Computed values

Calculations on the (110) surface of rock-salt PbSe (Fm-3m) (17.5 Å film) with DFT (PBEsol) yield a mean NN distance of 2.909 Å, a film thickness measured between the outermost atomic centers of 15.12 Å and a shortest interatomic distance of 2.870 Å.